First-principles data

- Ca16BiSi7O31F (P1, triclinic): PBE0 D_calc 3.28 g/cm³, decomposition energy (negative if stable) 42 meV/atom
- Mn2CoAs3 (P63/mmc), (10-13) surface, slab: large: RPBE RPBE adsorption energy of H -0.20 eV, RPBE adsorption energy of S -0.79 eV, RPBE adsorption energy difference E_ads(H) − E_ads(S) 0.59 eV
- BiCuBr4(100) surface (I41/a, tetragonal): the study of adsorption in HSE06 (starting from r2SCAN's structures) adsorption energy E_ads of CO calculated with the HSE06 hybrid functional -0.52 eV
- Pb2SF2 (I4/mmm, tetragonal): r2SCAN+rVV10 decomposition energy (negative if stable) 89 meV/atom
- rubidium hexafluorotitanate(IV) (P-3m1, trigonal), (10-12) slab: r2SCAN+U+rVV10 specific surface energy 0.31 J m⁻²
- AgCd4Al(BF4)4F12 (P-1, triclinic): r2SCAN+rVV10 computed bandgap energy 0.73 eV
- In5Bi3O(001) surface (I4/mcm, tetragonal): r2SCAN+rVV10 specific surface energy 0.44 J m⁻²
- Bi25VO40(111) surface (C2, monoclinic): r²SCAN (remark: perhaps lowered by a distortion) specific surface energy 0.55 J m⁻²
- SrPr11MgBr35 (Pm, monoclinic): r2SCAN+rVV10 D_calc 5.09 g/cm³, decomposition energy (negative if stable) 38 meV/atom
- VFe3Co4 (R-3m, rhombohedral): r²SCAN current spin polarization P (majority minus minority) 22 %, minimum plasma frequency over all directions 3.39 eV, intraband plasma frequency maximised over crystal directions 3.45 eV, resistivity × mean free path (ρλ) 17.6 10⁻¹⁶ Ω m², ρ × λ (best axis) 17.3 10⁻¹⁶ Ω m², ρλ along the worst axis 17.8 10⁻¹⁶ Ω m²
- Mg2PdTe2 (I-42d, tetragonal), neutral Mg vacancy: r²SCAN vacancy-induced change in total magnetic moment 0.00 μ_B
- Nb6BiTe (Pm-3, cubic), H interstitial: r²SCAN H–host binding energy for a single guest atom 0.09 eV, effective volume of one added hydrogen atom 3.4 Å^3